Computed values

hybrid DFT (HSE06) run on oxygen vacancy (V_O) close to the interface of indium-terminated InP(001) with Al2O3, 2.5 Å into the amorphous Al2O3 from interface 1, the upper cation-terminated (001) face of InP against Al2O3, at a site bonded to 3 Al (remark: one site in one model; shallow levels aren't counted; includes a wider rearrangement of the stack; a lower structure may be missing) finished: stable charge across the gap of InP = 2 e